Formula, System, Theory, Remark, Result
HCO* → CH* + O* on Si-precovered Co/Si-terminated CoSi(100) (13.7 Si/nm²), A = 1.17 nm², rev-vdW-DF2, "this method missed its lab check on clean surfaces' barriers; the barrier may be far too high, as the path may not begin at the reactant's lowest pose; the clean surface's value is doubtful", "transition-state energy relative to that on the clean surface, both referenced to the gas phase -0.01 eV"
gaseous VO2, name: vanadium dioxide, CCSD(T)//ωB97X-D3(BJ), -, ionization energy (adiabatic) 8.29 eV
hexagonal GaN, "complex formed by a silicon atom occupying a gallium lattice site and a vacant gallium site, charge +1, spin 3/2, about C1 symmetry, nucleus: N with 3 Ga at 1.93 to 1.94 Å, with the most spin", r²SCAN on HSE06 geometries, a state with opposed spins is lower; the ground state is unsure; in a test radical the isotropic part was over 25% off the all-electron value, isotropic ¹⁴N hfcc 19.9 MHz; axial part b of the ¹⁴N hyperfine interaction (A∥ = a_iso + 2b) 12.7 MHz
"Ce-doped t-Hf0.5Zr0.5O2 (P42/nmc, 6.25% Ce on cation sites)", "epitaxially strained to the (001) plane of the polar phase at -2% biaxial strain, in its own lowest-energy orientation, single Hf15Zr15Ce2O64 SQS", LDA, not checked against measurements, smallest of the three pseudocubic lattice parameters 4.924 Å; intermediate axis length of the pseudocubic unit cell 5.080 Å; longest pseudocubic lattice parameter 5.111 Å